{"formula": "Na2MgSiSe4", "sg": "I-42m", "xc": "r2SCAN+rVV10", "formation enthalpy [eV/atom]": -1.11}
{"formula": "CrSiB", "sg": "Cmcm", "xc": "r²SCAN", "formation enthalpy [eV/atom]": -0.19}
{"formula": "Ca2TiS4", "sg": "Pnma", "xc": "r2SCAN+rVV10", "formation enthalpy [eV/atom]": -2.00}
{"formula": "MgCo6P4", "sg": "P-6m2", "xc": "r²SCAN", "formation enthalpy [eV/atom]": -0.54}
{"formula": "NH4Cl3", "sg": "Pnma", "xc": "optB86b-vdW", "formation enthalpy [eV/atom]": -0.57}
{"formula": "LuRhPdGe2", "sg": "I-4m2", "xc": "r²SCAN", "formation enthalpy [eV/atom]": -0.77}
{"formula": "MgRh2H2", "sg": "I4/mmm", "xc": "r²SCAN", "formation enthalpy [eV/atom]": -0.19}
{"formula": "LiV3Au2H4", "sg": "P4/mmm", "xc": "r²SCAN", "formation enthalpy [eV/atom]": -0.27}
{"formula": "RbLuHfO4", "sg": "P2/m", "xc": "r²SCAN", "formation enthalpy [eV/atom]": -3.31}
{"formula": "PtSi2As2", "sg": "P2_1", "xc": "r²SCAN", "formation enthalpy [eV/atom]": -0.33}
{"formula": "La5LuF18", "sg": "P1", "xc": "r²SCAN", "formation enthalpy [eV/atom]": -4.47}
{"formula": "YBiSe", "sg": "P4/nmm", "xc": "rev-vdW-DF2", "formation enthalpy [eV/atom]": -1.25}
{"formula": "NaNbTeS", "sg": "P6_3mc", "xc": "r²SCAN", "formation enthalpy [eV/atom]": -1.05}
{"formula": "Sc3CuC4", "sg": "Immm", "xc": "GGA-PBE", "formation enthalpy [eV/atom]": -0.33}
{"formula": "Mn3GeC", "sg": "R-3m", "xc": "GGA-PBE", "formation enthalpy [eV/atom]": -0.06}
{"formula": "SrZnOTe", "sg": "R3m", "xc": "LDA", "formation enthalpy [eV/atom]": -1.78}